First-principles data

compound, symmetry, case, theory, remark, result
bare Ir(111) surface, -, "band of the Si-H stretch of SiH bonded to three Ir (one mode per cell) at the reacting site after the step SiH2Cl* → SiH2* + Cl* (earlier: SiH2Cl2 dissociates at its bond to Cl), 1.0 nm² surface cell", r2SCAN+rVV10, "one H had left the Si atom beforehand, which the equation doesn't show; the product may have lower forms", mean internuclear distance r of the bonds taking part in the stretch 1.482 Å; Cartesian harmonic force constant k coupling the two atoms along their bond 17.3 eV/Å²
ferroelectric Pca2_1 HfO2(001) film sandwiched between Ti-terminated TiN(111) electrodes under short-circuit conditions, -, "8 cation planes thick, rock-salt TiN strained to fit the film, abrupt single-domain model, polarization counted from cubic fluorite, with 1 O added for each outermost cation at its top interface", TASK on r2SCAN+rVV10 geometries, not checked against measurements, change in mean electron barrier of both interfaces on polarization reversal (Pup − P_down) -0.56 eV
bare (0001) surface of α-Al2O3, -, "Br atom (bonded to Br) of intact adsorbed Br2, areal coverage of 0.73 per square nanometer", r2SCAN ΔSCF on r2SCAN+rVV10 geometries, "not checked against measurements; less sure, as electrons probably drifted into a level that the hole pulls down; a charge-transfer final state, so the main line may lie higher", Br 3d5/2 core-level shift with respect to Br bound to another Br in gaseous Br2 -2.85 eV; final-state relaxation contribution to the Br 3d5/2 chemical shift referenced to Br bonded to Br in the free Br2 molecule -2.27 eV
missing oxygen atom near the interface of o-HfO2(100) on a-Al2O3, -, "4.2 Å from interface 1 in a-Al2O3, coordinated by 3 Al", HSE06, one site in one model; a metastable level; this method missed its lab check; includes rebonding, "vertical +1 → 0 transition level above the valence band maximum of orthorhombic HfO2 5.23 eV; structural relaxation energy after vertical charging, q = +1 to q = 0 1.63 eV; vertical 0 → +1 transition level above the valence band maximum of orthorhombic HfO2 1.42 eV; structural relaxation energy after vertical charging, q = 0 to q = +1 2.18 eV; 1D configuration coordinate offset ΔQ, charge states +1/0 6.9 amu^½ Å"
amorphous gallium-zinc oxide (1:1 Ga:Zn), -, "O atom (bonded to 1 Ga and 2 Zn at 1.80 to 1.97 Å), defect-free quenched configuration #8", r2SCAN with semicore states, such values missed their lab check; a learned potential made the glass, ¹⁷O quadrupolar coupling constant C_Q 4.85 MHz
wurtzite ZnO, P63mc, "Cu on Zn's site next to S on O's site, in its lowest form at each charge", HSE06, not checked against measurements, "lowest principal value of the elastic dipole tensor for q = +1, EF = E_VBM (positive = expansive) 9.4 eV; P2 (principal elastic dipole components ordered P1 ≤ P2 ≤ P3, positive = expansive), q = +1, EF = E_VBM 10.4 eV; most positive principal value of the elastic dipole tensor for charge state +1, Fermi level pinned at the VBM (positive for an expansive defect) 14.1 eV"
clean TiN(100) surface, -, "O atom (in C3H7O; bonded to C, and to Ti of the surface) of the adsorbed product of the step Ti(OiPr)4 → Ti(OiPr)3* + OiPr*, areal coverage of 0.86 per square nanometer", r2SCAN ΔSCF on r2SCAN+rVV10 geometries, not checked against measurements; not fully relaxed in its magnetic state; the product may have lower forms; the hole is probably overscreened in this small cell, "core-level O 1s binding-energy shift (relative to O bonded to C and Ti in gaseous Ti(OiPr)4, after adding the adsorbate-free surface's work function) -2.30 eV; final-state (screening) part of the O 1s shift (relative to O bonded to C and Ti in gaseous Ti(OiPr)4, after adding the adsorbate-free surface's work function) -1.79 eV"
beta-gallium(III) oxide, -, "complex formed by a substitutional S impurity at the O site and a Ga monovacancy, Ga site with 4 O neighbours at a mean 1.84 Å and O site with 3 Ga neighbours at a mean 1.87 Å, magnetic moment 1 μ_B at q = +2 and 0 μ_B at q = +1, metastable configuration at q = +1", HSE06, it has rearranged away from the named sites; one charge is never the lowest (negative U); the same atoms are lower as another defect; the host also self-traps holes; such energies were too low in their lab check, vertical emission energy for radiative hole capture at charge state +1 1.41 eV
amorphous Ga-Zn oxide (Ga:Zn = 2:1), -, O atom (of those within 4 Å) whose 1s level changes most at an O vacancy (charge 0), LAK with a full core hole on r2SCAN geometries, such values missed their lab check; a learned potential made the glass; some sites include a lasting rearrangement of the glass, "mean O K-edge leading-edge position at 0.25 Mb for the 3 sites with 1 Ga and 3 Zn in the first coordination shell (1 eV broadening, calibrated to the experimental ZnO peak position) 532.03 eV; site-averaged O K-edge XANES centroid (32 sites, range 528–548 eV, broadening 1 eV, aligned to the experimental ZnO peak) 538.71 eV; normalized first moment of the O K-edge XAS over 528–548 eV (1 eV broadening, energy axis aligned to the experimental ZnO peak, lowest of 32 sites) 538.21 eV; highest O K-edge XAS centroid among 32 sites (528–548 eV window, 1 eV broadening, aligned to the experimental peak of ZnO) 539.26 eV; 1σ spread of the O K-edge absorption centroid over 32 sites 0.24 eV; O K-edge XAS centroid (528–548 eV, 1 eV broadening, calibrated to the measured ZnO peak), averaged over the 11 sites bonded to 2 Ga and 1 Zn 538.74 eV"
H2* → 2 H* on Al/Ir-terminated IrAl(110) at 8.8 CH3 nm⁻² precoverage, -, supercell area of 1.02 nm², r2SCAN+rVV10//rev-vdW-DF2, "the same calculation in rev-vdW-DF2 missed its lab check on clean surfaces' barriers; the barrier may be too low, as DFT didn't follow the whole path; the clean surface's value is doubtful; it binds differently on the clean surface", "transition-state destabilisation relative to the clean surface, both energies referenced to the gas (positive = less stable) 1.23 eV"
the reaction AlH(EtCp)* → AlH* + (EtCp)* on Al-terminated Ni2Al3(10-11), -, -, optB88-vdW//rev-vdW-DF2, the same calculation in rev-vdW-DF2 missed its lab check, "intrinsic activation energy of the surface step, from the adsorbed reactant 0.39 eV"
the aqueous cleavage of the Si-O bond of Si(CH3)2(OH)-OH (a cluster model of a low-k organosilicate) by acid hydrolysis with H3O⁺, -, "3 further explicit waters, etchant at 1 mol/L, associative path", PBE0-D3(BJ)/SMD//B3LYP-D4, "this method missed its lab check; in ωB97M-V/SMD it lies below a neighboring minimum, so is no barrier from that side; probably too high, as the hydronium must stay beside the bond", "first transition-state free energy with respect to infinitely separated reactants (silicon–oxygen bond formation and hydrogen transfer, 25 °C) 74.6 kJ/mol; Gibbs free energy of TS2 (Si–O bond cleavage with H transfer) relative to the separated reactants at 25 °C 73.3 kJ/mol"
amorphous Ga-Zn oxide (Ga:Zn = 1:5), -, "Zn atom (bonded to 4 O; to 5 O without the defect; 2.48 Å from the defect) at interstitial H (charge -1; as H on metal; nearest metals Zn at 1.6 Å, Zn at 1.7 Å, Zn at 2.5 Å, Zn at 3.0 Å and Ga at 3.0 Å)", r2SCAN, "not checked against measurements; a learned potential made the glass; usually not the lowest form at this charge; includes a lasting rearrangement of the glass; without the cell's charged background, about 0.2 eV higher per unit of positive charge; with the core hole its sign may differ", initial-state zinc 1s core-electron binding energy minus its mean value in the film without defects -0.38 eV; change in the atom's initial-state Zn 1s binding energy on introducing the defect -0.19 eV
Mg substituting for Rh at the Σ5 (310)[001] symmetric tilt grain boundary in CsCl-type RhAl, -, "substituting on the most open Rh site, one solute atom per 0.84 nm²", r2SCAN, not checked against measurements, impurity segregation energy with respect to a substitutional lattice site in bulk RhAl (negative if bound) -1.29 eV
4H-silicon carbide, -, "complex formed by a substitutional Al impurity at the Si site and a substitutional Al impurity at the Si site, 4H polytype, charge 0, spin 1, on the quasi-cubic site of Si and the quasi-cubic site of Si, about Cs symmetry, nucleus: Si with 4 C at 1.83 to 1.90 Å, 1.83 Å from the atom with the most spin", PBEsol on HSE06 geometries, the ground state is unsure; probably depends on the cell's size; the isotropic part lacks core polarization, ²⁹Si Fermi contact term 7.44 MHz; axial component b of the ²⁹Si hyperfine tensor (A∥ = a + 2b) -0.08 MHz
the first transition state in the aqueous cleavage of the Si-P bond of SiH2(OH)-PH2 (a cluster model of phosphorus-doped silicon) by water (helped by H3PO4), -, "3 further explicit waters, etchant at 1 mol/L, associative path; at this point: 2 H transfers", ωB97M-V/SMD//B3LYP-D4, -, WBI of the Si–P bond to the leaving group 0.85; intrinsic atomic orbital partial charge on the central silicon atom 1.06 e; net atomic charge of the leaving P from IAO population analysis 0.11 e
reaction Rh(CH2CHCHCH2)(Cp)* → Rh(cyclo[CCHCHCHCH])(CH2CHCHCH2)* + H* on Rh(111) precovered with 7.6 CO per nm², -, supercell area of 1.57 nm², harmonic transition-state theory on rev-vdW-DF2, "this method missed its lab check on clean surfaces' barriers; the barrier may be too low, as DFT didn't follow the whole path; may be too fast, as any rise to the separated fragments isn't counted", "log10 of the reactive uptake coefficient at 300 °C, excluding site blocking by the layer 0.0"
gas-phase protolysis MoH2Cp2 + HN(CH3)2 → MoH(N(CH3)2)Cp2 + H2, -, -, transition-state theory with Eckart tunneling on ωB97M-V//ωB97X-D3(BJ), this method missed its lab check on rates, decadic logarithm of the fraction of reactive collisions in the infinite-pressure limit at 100 °C -44.3; decadic logarithm of the fraction of reactive collisions in the infinite-pressure limit at 200 °C -36.1; decadic logarithm of the fraction of reactive collisions in the infinite-pressure limit at 300 °C -30.8; decadic logarithm of the fraction of reactive collisions in the infinite-pressure limit at 400 °C -27.0
the reaction CH3CH(CH3)OH* → CH3C(CH3)OH* + H* on Ru(0001) precovered with 2.9 CH2CHCH2 per nm², -, 1.02 nm² cell, r2SCAN+rVV10//rev-vdW-DF2, the same calculation in rev-vdW-DF2 missed its lab check on clean surfaces' barriers, "intrinsic activation energy of the surface step, from the adsorbed reactant 0.94 eV"
"hydroxylated monoclinic HfO2(-111) slab carrying 2.3 terminal OH groups, 2.3 bridging OH groups and 2.3 H2O molecules per square nanometer of surface", -, "surface Hf atom (bonded to 6 O, and to N of the adsorbate; 1.9 Å below the adsorbate-free surface's top heavy atom) beside reacted Hf(NMe2)4 (split into C6H19HfN3 (with H from the slab, on Hf and O) and C2H7N (with H from the slab, with no bond to the surface)), areal coverage of 0.76 per square nanometer", r2SCAN+rVV10, other products may be lower, length of the shortest hafnium–oxygen bond 2.00 Å; longest Hf–O bond length 2.36 Å; substrate–adsorbate bond distance d(Hf–N) 2.38 Å
rutile SnO2, P42/mnm, "Zn on Sn's site, charge +2, spin 2, about C2v symmetry, nucleus: Sn with 6 O at 2.01 to 2.16 Å, 2.16 Å from the atom with the most spin, mean of 2 alike", DD-PBE0 on HSE06 geometries, "a lower, rearranged state exists; the isotropic part lacks core polarization", Fermi contact term of the ¹¹⁹Sn hyperfine interaction 37.2 MHz; anisotropic ¹¹⁹Sn hyperfine coupling constant b (A∥ = a + 2b) 1.28 MHz
H2O2 oxidation of the Si–H bond of the Si model cluster Si(SiH3)3–H in water, -, "with 4 extra water molecules treated explicitly, 1 mol L⁻¹ etchant, oxidation via a multistep mechanism", ωB97M-V/C-PCM//B3LYP-D4, this method missed its lab check, "G(reactant complex) − G(separated reactants) at 25 °C 38.8 kJ/mol; first transition-state free energy with respect to infinitely separated reactants (silicon–oxygen bond formation and hydrogen transfer, 25 °C) 118.3 kJ/mol; ΔG of the adduct intermediate with respect to the separate reactants at 25 °C 114.7 kJ/mol; G(TS2) − G(separated reactants) at 25 °C (TS2: H–O formation, Si–H and O–O cleavage) 148.5 kJ/mol; ΔG of the product complex vs. separated reactants (25 °C) -372.2 kJ/mol"
hydrolytic cleavage by H3O⁺(aq) of the Si–O bond in Si(OH)3-OH, -, "1 further explicit water, etchant at 1 mol/L, associative path", ωB97M-V/SMD//B3LYP-D4, "this method missed its lab check; in ωB97M-V/SMD it lies below a neighboring minimum, so is no barrier from that side; with so few waters the separated reactants lie too high, so the etchant seems too reactive", "first transition-state free energy with respect to infinitely separated reactants (silicon–oxygen bond formation and hydrogen transfer, 25 °C) 55.6 kJ/mol; Gibbs free energy of TS2 (Si–O bond cleavage with H transfer) relative to the separated reactants at 25 °C 55.9 kJ/mol"
amorphous SiO2 with 4.1 OH/nm², -, "band of the symmetric C-H stretch of CH3 bonded to Si (2 modes per cell) at the reacting site after the step O-H* + SiMe3(NC4H8) → O-SiMe2(NC4H8)* + CH4, 1.5 nm² surface cell", rev-vdW-DF2, "one small patch, and a learned potential made the glass; the product may have lower forms", mean internuclear distance r of the bonds taking part in the stretch 1.102 Å